{"formula": "Fe3NiB4 (iron nickel boride)", "sg": "Imm2", "case": "-3% uniaxial strain along [001]", "xc": "DFT-PBEsol", "d_max from Ni to its first coordination shell [Å]": 2.135, "mean lateral strain ε_lat [%]": 0.923}